TaCr₂Na₂Se₆ [C2/m] was studied in r²SCAN, where its abs(m_spin) on Cr (SOC) equals 3.03 Bohr magnetons, its abs(m_spin) on Ta (SOC) equals 0.52 Bohr magnetons and its net spin magnetisation including spin-orbit coupling equals 6.97 μB per formula unit. MoNi2Si3 [Pmc21] was studied in r²SCAN, where its mean Bader effective charge QB of Mo equals 0.25 e, its mean Bader effective charge QB of Ni equals -0.54 e and its mean Bader effective charge QB of Si equals 0.28 e.